{"compound": "Co3SnO6", "space_group": "R3", "method": "r2SCAN+U", "total magnetic moment per atom [Bohr magnetons per atom]": 0.0}
{"compound": "orthorhombic lead(II) carbonate", "space_group": "Pmmn", "method": "r2SCAN+rVV10", "total magnetic moment per atom [Bohr magnetons per atom]": 0.0}
{"compound": "KZnInAs2", "space_group": "I-4m2", "method": "HSEsol", "calculated smallest valence-to-conduction band separation at the same k-point [eV]": 0.89, "crystal density [g/cm3]": 4.81}
{"compound": "PdSnF6", "space_group": "Fm-3m", "method": "r²SCAN", "crystal density [g/cm3]": 4.01, "cohesive energy of the solid [eV/atom]": 3.77}
{"compound": "rhombohedral W2Cs3Cl9", "space_group": "R3m", "method": "r2SCAN+U", "enthalpy of formation [eV/atom]": -1.7, "measured": "W2Cs3Cl9 (phase not stated): formation enthalpy -2507 kJ/mol, or -1.856 eV/atom (298 K, combustion and solution calorimetry)"}
{"compound": "monoclinic V3Zr2N3", "space_group": "C2", "method": "PBE", "crystal density [g/cm3]": 6.56, "energy relative to competing phases [meV per atom]": 73, "cohesive energy of the solid [eV/atom]": 6.72, "total density of states (TDOS) at EF [per eV per atom]": 0.76}
{"compound": "tetragonal Li2GeVO5", "space_group": "P4/nmm", "method": "r2SCAN+rVV10", "total magnetic moment per atom [Bohr magnetons per atom]": 0.0}
{"compound": "hexagonal SnKAs", "space_group": "P63mc", "method": "r2SCAN+rVV10", "crystal density [g/cm3]": 4.16, "energy relative to competing phases [meV per atom]": -36, "cohesive energy of the solid [eV/atom]": 2.99}
{"compound": "orthorhombic HgTi3N", "space_group": "Cmcm", "method": "r²SCAN", "cell volume per atom [Å³ per atom]": 15}
{"compound": "beta-brass (ZnCu)", "system": "(110)-oriented surface", "method": "r²SCAN", "surface energy per unit area [J/m²]": 1.4}
{"compound": "hexagonal bismuth(III) chloride", "space_group": "P63/m", "method": "r²SCAN", "crystal density [g/cm3]": 4.90, "energy relative to competing phases [meV per atom]": 27, "cohesive energy of the solid [eV/atom]": 2.67, "measured": "BiCl3 (Pna21): density 4.75 g/cm³ (given as specific gravity); BiCl3 (phase not stated): cohesive energy 2.47 eV per atom (heats of formation)"}
{"compound": "BaNi2Si2", "space_group": "Cmcm", "method": "PBE", "enthalpy of formation [eV/atom]": -0.6}
{"compound": "tetragonal MgRb2SiSe4", "space_group": "I-42m", "method": "r2SCAN+rVV10", "cell volume per atom [Å³ per atom]": 28}
{"compound": "TlSbSe2", "space_group": "P21/m", "method": "HSE06+D3", "total magnetic moment per atom [Bohr magnetons per atom]": 0.0}
{"compound": "monoclinic ordered Cl2BrO", "space_group": "C2", "method": "r2SCAN+D3", "total magnetic moment per atom [Bohr magnetons per atom]": 0.0}
{"compound": "CsSrI3", "space_group": "P63/mmc", "method": "r2SCAN+rVV10", "cell volume per atom [Å³ per atom]": 43}
{"compound": "orthorhombic VTaF7", "space_group": "Cmcm", "method": "r2SCAN+U", "crystal density [g/cm3]": 4.87, "energy relative to competing phases [meV per atom]": 100}
{"compound": "orthorhombic SnHf2O6", "space_group": "Cmmm", "method": "r²SCAN", "crystal density [g/cm3]": 8.49, "energy relative to competing phases [meV per atom]": 30, "cohesive energy of the solid [eV/atom]": 6.80}
{"compound": "tetragonal CrMnCs2O4", "space_group": "I-4", "method": "PBE", "crystal density [g/cm3]": 4.76, "energy relative to competing phases [meV per atom]": 119, "cohesive energy of the solid [eV/atom]": 4.43}
{"compound": "tetragonal SrRa7O8", "space_group": "P4/mmm", "method": "r2SCAN+rVV10", "bulk modulus K [GPa]": 70}
{"compound": "Ba2Au2O5", "space_group": "P42/m", "method": "PBE", "total magnetic moment per atom [Bohr magnetons per atom]": 0.0}
{"compound": "orthorhombic potassium tetrafluoroferrate(III)", "space_group": "Pnma", "method": "r2SCAN+U+rVV10", "calculated Eg [eV]": 3.6}
{"compound": "fluorite-type strontium dichloride", "method": "r2SCAN0", "total magnetic moment per atom [Bohr magnetons per atom]": 0.0}
{"compound": "cubic Au3Cs3Sb2", "space_group": "I-43m", "method": "r²SCAN", "cell volume per atom [Å³ per atom]": 37}
{"compound": "hexagonal NiCs3S3", "space_group": "P63/m", "method": "r²SCAN", "enthalpy of formation [eV/atom]": -1.0}
{"compound": "trigonal Be3Fe", "space_group": "P3m1", "method": "r²SCAN", "enthalpy of formation [eV/atom]": -0.1}
{"compound": "monoclinic OsMnCa2O6", "space_group": "P21/c", "method": "PBE", "largest atomic magnetic moment [Bohr magnetons]": 2.75, "magnetization [T]": 0.10, "Fermi-level spin polarization magnitude [%]": 99}
{"compound": "monoclinic NaBC2", "space_group": "C2", "method": "r²SCAN", "rigidity modulus [GPa]": 100, "Young modulus [GPa]": 243}
{"compound": "triclinic Cs2P4O11", "space_group": "P1", "method": "r²SCAN", "energy relative to competing phases [meV per atom]": -15}
{"compound": "monoclinic K3AgP2O8", "space_group": "C2/m", "method": "r²SCAN", "calculated smallest valence-to-conduction band separation at the same k-point [eV]": 0.45}
{"compound": "NaAg2RhF6", "space_group": "Fm-3m", "method": "HSE06", "calculated Eg [eV]": 2.8}
{"compound": "monoclinic MnCdI4", "space_group": "C2/m", "method": "r2SCAN+U+rVV10", "enthalpy of formation [eV/atom]": -0.8}